| Compound | Space group | Case | Theory | Remark | Result |
|---|---|---|---|---|---|
| BaPb2 | P-3m1 | - | r2SCAN meta-GGA | - | cell volume per atom 38.0 A^3/atom |
| BaS3 | Aea2 | +2.4% uniaxial strain along [010], other dimensions held | DFT (PBEsol) | doubtful | static dielectric constant ε0 9.9 |
| Cd5S2Se3 | R3m | -1% biaxial strain in the (0001) plane | HSE06 hybrid DFT | - | cell volume per atom 27.2 A^3/atom |
| 4Hb-TaS₂ | - | -0.75% biaxial strain in the (11-20) plane | r2SCAN meta-GGA | - | density of states within about 0.4 eV of the Fermi energy 0.505 states/eV per atom |